Simulation summary

CaBiIrO6 (No. 163), 193Ir Mössbauer effect by DFT (r2SCAN) => quadrupolar splitting for Ir -0.49 mm/s, EFG Vzz (Ir) -3.00 ×10²¹ V/m², electric field gradient asymmetry η at the iridium nucleus 0.55
Li2HoBiS4 (No. 10) by hybrid DFT (HSE06) (remark: 4f levels left out) => calculated fundamental gap including spin–orbit effects 2.00 eV, calculated direct band gap with SOC 2.44 eV
Ca2Ir2Si2B (C2/m), 193Ir Mössbauer spectrum by DFT (r2SCAN) => quadrupolar splitting for Ir 1.10 mm/s, EFG Vzz (Ir) 6.29 ×10²¹ V/m², electric field gradient asymmetry η at the iridium nucleus 0.95
Rb2Np3IrO12 (No. 1), 193Ir Mössbauer effect by DFT (r2SCAN) => quadrupolar splitting for Ir -3.65 mm/s, EFG Vzz (Ir) -22.9 ×10²¹ V/m², electric field gradient asymmetry η at the iridium nucleus 0.45
Cu17In2 (No. 166), neutral missing indium atom (v(In)), indium-rich environment by DFT (r2SCAN) (remark: ends as another defect, in which one Cu atom has moved into the empty site) => defect formation energy 1.54 eV
Y2Zr2GaSb (No. 107) by DFT (r2SCAN) => Curie–Weiss temperature 244 K
Cu4AuSi (No. 74) by DFT (r2SCAN) => EFG Vzz (Au) -8.12 ×10²¹ V/m², electric field gradient asymmetry η at the gold nucleus 0.14, magnitude of e²qQ/h at the Au site 107 MHz, frequency of the uppermost Au NQR line 53.8 MHz
CeMgPd (No. 189) by DFT (r2SCAN) => width of the hyperbolic region 0.00 eV, mean interband ε″ (800–2500 nm) 39
MgZnO2 (R-3m), Gd on Zn's site by r2SCAN with HSE06 band edges (remark: 4f levels left out) => (+1/0) defect level above the top of the valence band 4.45 eV, (+1/0) defect level below the bottom of the conduction band 0.02 eV
Mg4AuGa (No. 123), 197Au Mössbauer effect by DFT (r2SCAN) => quadrupolar splitting for Au 0.14 mm/s
CuMg14AlO16 (No. 47) by r2SCAN + spin-orbit coupling (remark: The undoped crystal's own electrons and holes change the coefficient by 10 μV/K or more up to 10¹⁸ per cm³ at 900 K, and the second set's often at heavier doping and lower temperature too. Those values hang on the gap, and on giving electrons and holes the same relaxation time. r2SCAN usually makes a gap too narrow. HSE06 gives these bands a gap of 2.64 eV) => intrinsic carrier conc. (T = 600 K) 8.6e+14 cm⁻³
Ca3OsO6 (No. 14) by DFT (r2SCAN) => EFG Vzz (Os) -23.0 ×10²¹ V/m², electric field gradient asymmetry η at the osmium nucleus 0.17, magnitude of e²qQ/h at the Os site 479 MHz, frequency of the uppermost Os NQR line 241 MHz
Co2AlB2 (No. 65) by r2SCAN + spin-orbit coupling => magnetocrystalline anisotropy (MCA) 0.016 meV per magnetic atom
CaCoxMg1−xSi2O6 (x = 0.5) (No. 15), random solid solution by r2SCAN+U => heat of mixing -0.2 meV/atom, ΔH_mix/[x(1 − x)] -0.007 eV per shared site, net spin magnetic moment per atom 0.00 μ_B/atom
CeYZn2As2O2 (No. 99) by DFT (r2SCAN) => opposite-spin valence band edge below the VBM 0.84 eV, fully spin-polarised energy range at the bottom of the conduction band 0.18 eV
Rb6I5 (No. 12) by r2SCAN+rVV10 shifted to the HSE06 gap => static refractive index n(0) 1.97, high-frequency dielectric constant 3.88, n(589 nm) 1.27, birefringence in the long-wavelength limit 0.038, Δn at 589 nm 0.161, E_onset (direct absorption, α = 1/μm) 0.82 eV
MgS2O7 (No. 2), calculated at 300 K by DFT (r2SCAN) => lattice component of thermal conductivity (κl) 2.8 W/mK, lattice thermal conductivity κ_pure of isotopically pure material 2.8 W/mK, κL at 100 nm grain size 2.4 W/mK, thermal diffusivity α (lattice only) 1.5 mm²/s, anharmonic phonon linewidth as a percentage of phonon frequency (weighted by heat capacity) 1.9
Fe2Pd8Sn (C2/m) by r2SCAN + spin-orbit coupling => m_orb(Fe) for M ∥ b 0.055 μB, μ_orb of Fe (spins ∥ [0.09 0 1]) 0.059 μB
YCo2Sb2 (P4/nmm) by r2SCAN + spin-orbit coupling => magnetic anisotropy energy density -0.0053 MJ/m³, magnetocrystalline anisotropy (MCA) -0.0031 meV per magnetic atom
V2Co2Pt (No. 127) by DFT (r2SCAN) => EFG Vzz (Pt) 2.80 ×10²¹ V/m², electric field gradient asymmetry η at the platinum nucleus 0.00
Na4InIr3S8 (No. 166), 193Ir Mössbauer effect by DFT (r2SCAN) => quadrupolar splitting for Ir 1.59 mm/s, EFG Vzz (Ir) 10.3 ×10²¹ V/m², electric field gradient asymmetry η at the iridium nucleus 0.15
AcFePoO6 (P-31c) by r2SCAN + spin-orbit coupling => μ_orb of Fe (spins ∥ [0.20 0 1]) 0.013 μB, μ_orb of Fe (spins ∥ [1 0 −0.05]) 0.013 μB
scheelite-type NaTcO4, calculated at 300 K by DFT (r2SCAN) => upper cut-off frequency enclosing 50% of the integrated spectral thermal conductivity κ(ω) 64 cm-1, upper cut-off frequency enclosing 90% of the integrated spectral thermal conductivity κ(ω) 909 cm-1
PtCu8Au2 (No. 71), 197Au Mössbauer effect by DFT (r2SCAN) => quadrupolar splitting for Au 1.17 mm/s, EFG Vzz (Au) 9.78 ×10²¹ V/m², electric field gradient asymmetry η at the gold nucleus 0.91